Simulation summary

According to PBE+rVV10L, CrTiPb2O6 (P4/mmm) has an average DOS within approximately ±0.2 eV of the Fermi level of 0.290 states/eV per atom, a DOS spin polarization near EF of 99.86 % and a largest single-site spin moment (m_max) of 1.901 μB. According to WC, B1 zirconium mononitride has an average DOS within approximately ±0.2 eV of the Fermi level of 0.330 states/eV per atom and a ⟨vF⟩ of 10.24 10⁵ m/s. According to PET-OMat-S (machine-learned potential), ordered CuGa1.5Al1.5 (P-4m2) has an atomic volume of 15.5 Å3/atom. According to DFT (PBEsol), TiMg4SiO8 (P3m1) has a calculated minimum vertical band gap of 4.536 eV. According to DFT (PBE), Os2LiK2O6 (R-3) (-1.6% uniaxial strain along [0001]) has an atomic volume of 14.1 Å3/atom. According to RPBE, GeSi5 (P3m1) has a formation enthalpy of 0.01 eV atom⁻¹. At the DFT-LDA level, Sc2TaNbN4 (P3m1) (at 2.5 GPa) shows an average DOS within approximately ±0.4 eV of the Fermi level of 0.123 states/eV per atom. At the PET-OMat-S (machine-learned potential) level, EuSiN2 (P3m1) shows an atomic volume of 14.2 Å3/atom. According to DFT (PBE), AlGaN2 (Pmma) has a calculated minimum vertical band gap of 1.991 eV. According to r2SCAN meta-GGA, chalcopyrite zinc tin diphosphide (I-42d) has a calculated density of 4.525 g/cm^3, an avg. NN distance rNN of 2.415 Å, a lattice constant a of 5.648 Å, a c of 11.32 Å and an average nearest-neighbor distance at the 4-coordinate Sn site of 2.519 Å. Measurements on ZnSnP2 (I-42d) find a density of 4.527 g/cm³ (chalcopyrite, X-ray) and a = 5.65, c = 11.3 Å (chalcopyrite, 298 K). At the r2SCAN meta-GGA level, GeSi4C5 (Cm) (at 12 GPa) shows a hole eff. mass (directional harmonic avg.) of 0.467 m0. According to PET-OMat-S (machine-learned potential), ZnCa2O3 (Immm) (+3.6% biaxial strain in the (001) plane, other dimensions held) has a strain energy Es of 26.68 meV per atom and an average in-plane normal stress (+ tensile, − compressive) of 8.553 GPa.